Calculated properties

TaMo<sub>3</sub>N<sub>4</sub> [R-3m, rhombohedral] (at 1.5 GPa) was studied in DFT-PBEsol, where its volume per atom equals 10.0 Å3/atom.
Sc<sub>2</sub>NiGa<sub>8</sub> [P4/mmm, tetragonal] was studied in DFT-PBE, where its E<sub>form</sub> equals -0.46 eV per atom.
Within PBEsol+D3(BJ)-ATM, hexagonal mercuric oxide (uniaxially strained by -0.75% along [1-100]) is found to have an E(ε) − E(0) of 0.122 meV/atom and a uniaxial stress (tension positive) of -0.290 GPa.
Within DFT-PBEsol, α-chromia (+2.25% strain along the [11-20] axis, no transverse cell relaxation) is found to have a total magnetic moment per atom of 0.00 μ_B/atom.
TiGeSi [C2/c, monoclinic] (+1.5% strain along the [100] axis, no transverse cell relaxation) was studied in DFT-PBE, where its mean nearest-neighbour (NN) spacing equals 2.598 Å, its minimum first-shell distance around Si equals 2.591 Å and its longest Si bond length in the first coordination shell equals 2.877 Å.
Sn<sub>2</sub>Si<sub>3</sub>CGe<sub>4</sub> [Imm2, orthorhombic] (under biaxial strain of +2% in the (001) plane) was studied in DFT-r2SCAN, where its cell parameter a equals 3.957 Å, its cell length b equals 4.017 Å, its lattice parameter c equals 27.54 Å, its density equals 4.736 g/cm3, its mean nearest-neighbour (NN) spacing equals 2.382 Å and its minimum first-shell distance around C equals 2.155 Å.
Ni$_{2}$Rb$_{3}$KO$_{4}$ [Amm2, orthorhombic] was studied in DFT-r2SCAN, where its largest single-site spin moment (m<sub>max</sub>) equals 1.280 Bohr magnetons.
Within DFT (LDA), low quartz (silica) (remark: doubtful: it includes the strain energy of another functional's geometry) is found to have an energy relative to the Pccn phase of -29.30 meV/atom.
Within DFT-PBE, CoZrSi<sub>2</sub> [Pmn2<sub>1</sub>, orthorhombic] is found to have a volume per atom of 14.3 Å3/atom.
Mo<sub>3</sub>SnTe<sub>8</sub> [P-6m2, hexagonal] was studied in rev-vdW-DF2, where its DOS near E<sub>F</sub> (about ±0.4 eV) equals 0.257 states/eV per atom.
SbGaSe<sub>2</sub>Te [Cm, monoclinic] was studied in rev-vdW-DF2, where its E<sub>form</sub> equals -0.26 eV per atom.
Bi2O3 [P-421c] was studied in MACE-MPA-0 (machine-learned potential), where its energy relative to the P21/c phase equals 28.17 meV/atom.
SnSi4C5 [P3m1] (at 1.5 GPa) was studied in HSE06@PBE, where its theoretical band-gap energy equals 1.48 eV.
Within PBEsol+D3, Al<sub>3</sub>SbAs<sub>2</sub> [P3m1, trigonal] (under biaxial strain of -3% in the (0001) plane) (remark: doubtful: the gap is so narrow that the bands may be inverted) is found to have an electron effective mass of 0.31 m_e.
Within SCAN, Zn4SeS3 [P-43m] is found to have a volume per atom of 20.1 Å3/atom.
Cd<sub>3</sub>Pb<sub>3</sub>Se<sub>2</sub>Te<sub>4</sub> [P3m1, trigonal] was studied in PET-MAD-S 1.6 (machine-learned potential), where its volume per atom equals 38.4 Å3/atom.